1. Zr₂NiGa₃ (space group Cm, #8): DFT-r2SCAN formation energy -0.65 eV per atom
2. Th₃Sn (space group Pm3̄m, #221): DFT-r2SCAN formation energy -0.34 eV per atom
3. LiCrF4 (space group P21/c): r2SCAN+U formation energy -3.10 eV per atom
4. TlAg₂AsS₄ (space group I4̄2m, #121): r2SCAN+rVV10 formation energy -0.22 eV per atom
5. Sc2SnF8 (space group Cmmm): r2SCAN+rVV10 formation energy -3.75 eV per atom
6. PaU2B3N3 (space group Cmcm): DFT-r2SCAN formation energy -1.26 eV per atom
7. Sm4Fe3PdO12 (space group P21/c): DFT-r2SCAN formation energy -2.62 eV per atom
8. KSrBiF₆ (space group P3, #143): DFT-HSE06 formation energy -3.11 eV per atom
9. ThIrGa (space group P6̄2m, #189): DFT-r2SCAN formation energy -0.98 eV per atom
10. LaTh₂Zn₉ (space group R3̄m, #166): DFT-r2SCAN formation energy -0.29 eV per atom
11. Cu2SiSe3 (space group Cc): r2SCAN+D3 formation energy -0.34 eV per atom
12. FeRuRhGe (space group F4̄3m, #216): DFT-r2SCAN formation energy -0.32 eV per atom
13. GdPt4In (space group F-43m): DFT-r2SCAN formation energy -0.87 eV per atom
14. Li₂BaZnSbAs (space group C2/m, #12): DFT-PBE formation energy -0.74 eV per atom
15. BaPbMn₂O₆ (space group P6₃mc, #186): DFT-r2SCAN formation energy -2.14 eV per atom
16. AgTaS3 (space group C2/m): DFT-r2SCAN formation energy -0.74 eV per atom
17. Li3Mn2Fe3O8 (space group P-42m): DFT-r2SCAN formation energy -1.89 eV per atom
18. FeSc₂O₄(OH) (space group P3m1, #156): DFT-r2SCAN formation energy -2.75 eV per atom
19. BaGa2O4 (space group P6322): DFT-r2SCAN formation energy -2.42 eV per atom
20. Na₅InSe₄ (space group I222, #23): r2SCAN+rVV10 formation energy -1.13 eV per atom
21. HfZr₃Ir₄Sb₄ (space group P4̄3m, #215): DFT-r2SCAN formation energy -1.09 eV per atom
22. TlOF (space group Pca21): DFT-r2SCAN formation energy -1.35 eV per atom
23. KTl₂AuO₂ (space group Pnnm, #58): rev-vdW-DF2 formation energy -0.75 eV per atom
24. Na2HgF6 (space group P-1): DFT-r2SCAN formation energy -1.87 eV per atom